Computed values

[B3LYP-D4/C-PCM with no outer waters] [MnF(OH)(H2O)4] in aqueous solution, octahedral, sextet: Mn–F bond distance = 2.014 Å, d(Mn–OH) = 2.037 Å, distance from Mn to the nearest coordinated water oxygen = 2.329 Å, max. manganese–water bond length r(Mn–O_w) = 2.337 Å